Within Stillinger-Weber (force field), Cd3ZnSe4 (space group R3m) is found to have an average volume per atom of 26 Å3/atom.
Within TM, CsNaO (space group P4/nmm, tetragonal) (remark: doubtful: it relaxed to a cell whose proportions differ from the given one's by over 8%) is found to have an enthalpy of formation of -1.2 eV atom⁻¹.
Within GGA-PBEsol, FeIr2Rh2 (space group Cm, monoclinic) (remark: not the ground state) is found to have a bulk modulus B_0 of 292 GPa.
Cs2KRbCa4Sb4 (space group I4mm) (-1.5% uniaxial strain along [100], other dimensions held) was studied in r2SCAN meta-GGA, where its mean nearest-neighbour (NN) spacing equals 3.373 Å, its shortest Ca–X distance (X in the first shell) equals 3.153 Å and its longest Ca bond length in the first coordination shell equals 3.172 Å.
Within HSE06 hybrid DFT, NbIrCoAl (space group F-43m, cubic) is found to have an enthalpy of formation of -0.9 eV atom⁻¹.
As2SSe2 (space group R-3m, rhombohedral) was studied in rVV10, where its lowest zone-center optical phonon frequency (negative if imaginary) equals 35.05 cm⁻¹.
CrCuTe4 (space group P2/m) (+1.5% biaxial strain in the (100) plane) was studied in r2SCAN+rVV10, where its electronic density of states near the Fermi level (within about 0.2 eV) equals 0.296 states/eV per atom, its spin polarization near E_F equals -13.93 %, its largest on-site spin moment equals 3.181 μ_B, its total energy per atom referenced to zero strain equals 3.195 meV/atom and its average in-plane stress (tensile positive) equals 1.322 GPa.
MgAg2SiS4 (space group I-42m, tetragonal) (at 1 GPa) was studied in r2SCAN+D3(BJ), where its static dielectric constant ε_0 equals 7.